Relaxed structures from a DFT study of one B atom on free-standing monolayer h-BN with a four-atom hole (one B and its three neighbours)

They can include metastable forms, forms that only their symmetry keeps from distorting, and reference structures, such as a clean host or a free molecule. Many lattices were held, and may come from another functional. Learned potentials proposed many of the starting structures, and made any amorphous part.

A sheet (36 B and 33 N atoms, net moment 1 μB), relaxed in r2SCAN+rVV10:
69
Lattice="14.9898 0 0 -7.4949 12.9816 0 0 0 14" pbc="T T F"
N -2.489 5.782 6.342
N 9.992 5.77 6.327
B -3.743 6.494 6.327
N -3.733 7.936 6.34
N -1.236 3.633 6.423
N 8.731 3.604 6.426
N 11.249 3.62 6.37
B -2.493 4.34 6.369
B 7.469 4.313 6.447
B 9.986 4.327 6.367
N 7.485 5.76 6.422
B -1.24 6.508 6.403
B 8.74 6.486 6.364
N -1.227 7.947 6.429
N 8.759 7.934 6.364
B -4.984 8.654 6.364
B -2.48 8.655 6.4
N -4.967 10.096 6.417
B 6.183 2.142 6.54
B 8.741 2.163 6.511
B 11.296 2.189 6.497
N 1.196 3.571 6.547
N 6.206 3.583 6.506
B 4.946 4.285 6.539
B -0.004 4.365 6.469
N 4.984 5.745 6.548
N 0.011 5.796 6.456
B 1.264 6.506 6.53
B 6.243 6.49 6.506
B 0.025 8.67 6.521
B 7.543 8.689 6.489
N -2.471 10.094 6.451
B -3.718 10.797 6.464
B -1.229 10.825 6.527
N -3.805 12.232 6.543
B 7.483 0.004 6.585
N 2.228 1.287 6.592
N 4.897 1.415 6.566
N 7.466 1.445 6.551
N 10.022 1.464 6.568
N 12.599 1.509 6.619
B 0.971 2.127 6.586
B 3.581 2.068 6.574
B -1.08 2.209 6.561
N 3.673 3.534 6.566
B 2.454 4.29 6.56
N 2.491 5.75 6.564
B 3.744 6.48 6.584
N 3.769 7.931 6.642
N 6.278 7.948 6.561
N 1.277 7.952 6.567
B 2.531 8.675 6.649
N 0.029 10.113 6.566
N 7.605 10.158 6.61
B 1.283 10.838 6.649
B -6.122 10.942 6.555
N -1.271 12.265 6.561
N 1.258 12.281 6.644
B -5.168 12.76 6.582
B -2.553 12.963 6.557
B 10.011 0.024 6.692
B 5.026 8.658 6.688
N 2.546 10.125 6.718
N 5.056 10.094 6.874
B 3.805 10.852 6.851
N 3.774 12.314 6.877
B 12.5 0.139 7.025
B 6.37 10.757 7.019
B 6.157 12.209 7.673

A sheet (36 B and 33 N atoms, net moment 1 μB), relaxed in r2SCAN+rVV10:
69
Lattice="14.9898 0 0 -7.4949 12.9816 0 0 0 14" pbc="T T F"
B 0.3 2.323 6.192
B 1.486 1.444 6.489
N 1.059 3.637 6.697
B -1.232 2.286 6.839
B 2.383 4.236 6.907
N 3.673 3.49 7.025
N 2.601 1.093 7.133
N 12.615 1.367 7.076
B 4.945 4.277 7.135
N 2.469 5.709 7.101
N 4.984 5.745 7.118
B 3.728 6.458 7.135
B 5.128 12.847 7.145
B 3.766 2.037 7.209
B -0.078 4.384 7.179
B 6.241 6.517 7.199
N 3.767 7.922 7.205
N 6.278 8 7.208
B 5.019 8.689 7.201
N 5.039 10.147 7.21
B 6.188 11.062 7.202
N 10.042 1.433 7.337
B 11.322 2.117 7.269
N 6.219 3.583 7.265
N -1.317 3.662 7.31
B 7.474 4.328 7.3
N 7.481 5.786 7.281
B 1.25 6.468 7.316
B 2.522 8.639 7.332
B 7.508 8.812 7.303
N 7.539 10.375 7.288
B 3.765 10.819 7.283
N 3.799 12.259 7.272
B 6.266 2.141 7.402
B 8.778 2.157 7.382
N 8.731 3.604 7.353
N 11.235 3.582 7.385
B 9.984 4.322 7.406
N -0.013 5.786 7.446
B 8.722 6.529 7.391
N 1.275 7.912 7.428
N 8.725 8.004 7.416
N 2.53 10.085 7.377
B -6.088 11.018 7.423
B -4.977 12.636 7.447
B 2.549 12.977 7.355
N 5.021 1.392 7.467
N 7.525 1.43 7.458
B 12.45 4.347 7.477
N 9.969 5.784 7.475
B 1.29 10.806 7.505
N 1.296 12.251 7.482
N -2.525 5.783 7.627
B -1.257 6.484 7.612
B 11.221 6.5 7.602
B 0.033 8.629 7.601
B -5 8.673 7.582
N -4.968 10.112 7.628
N 0.049 10.076 7.643
B 0.046 12.967 7.551
N -3.754 7.94 7.676
N -1.226 7.917 7.693
B -2.475 8.62 7.741
B -1.193 10.79 7.738
N -1.197 12.237 7.696
B -2.453 12.937 7.663
N -2.436 10.051 7.808
B -3.672 10.742 7.77
N -3.675 12.167 7.768

A sheet (35 B and 33 N atoms), relaxed in r2SCAN+rVV10:
68
Lattice="14.9898 0 0 -7.4949 12.9816 0 0 0 14" pbc="T T F"
B 7.494 0 7
N 2.259 1.305 6.998
N 12.728 1.305 6.998
N 4.922 1.428 6.997
N 7.493 1.443 6.998
N 10.065 1.428 6.998
B -1 2.122 6.998
B 0.997 2.122 6.998
B 3.607 2.083 6.997
B 11.38 2.083 6.997
B 6.21 2.151 6.997
B 8.777 2.151 6.997
N 3.697 3.55 6.997
N 11.29 3.549 6.996
N -1.219 3.569 6.998
N 1.217 3.569 6.998
N 6.23 3.598 6.996
N 8.757 3.598 6.997
B -2.472 4.294 6.998
B -0.001 4.334 6.999
B 2.469 4.294 6.999
B 4.968 4.303 6.997
B 7.494 4.327 6.997
B 10.02 4.303 6.997
N -2.497 5.753 7.001
N -0.001 5.77 7
N 2.494 5.753 7
N 4.996 5.769 6.998
N 7.494 5.785 6.997
N 9.991 5.769 6.998
B -3.749 6.491 7.001
B -1.254 6.487 7.001
B 1.251 6.487 7.001
B 3.746 6.491 7
B 6.251 6.527 6.998
B 8.736 6.527 6.998
N -3.762 7.944 7.003
N -1.254 7.931 7.002
N 1.251 7.931 7.001
N 3.759 7.944 7.001
N 6.269 8.003 6.999
N 8.718 8.003 6.999
B -5.012 8.695 7.001
B -2.505 8.653 7.003
B -0.001 8.654 7.001
B 2.502 8.653 7.001
B 5.01 8.695 7
B 7.494 8.815 6.999
N -5.014 10.142 7.002
N -2.499 10.096 7.004
N -0.001 10.101 7.001
N 2.496 10.097 7.001
N 5.012 10.142 7
N 7.493 10.371 6.999
B -3.743 10.814 7.003
B -1.252 10.823 7.003
B 1.25 10.823 7.001
B 3.74 10.815 7
B -6.158 11.056 7
B 6.155 11.056 6.999
N -3.796 12.252 7.002
N -1.266 12.266 7.002
N 1.264 12.267 7.001
N 3.794 12.252 7
B -5.159 12.785 6.999
B 5.156 12.786 7
B -2.542 12.974 7
B 2.539 12.974 7
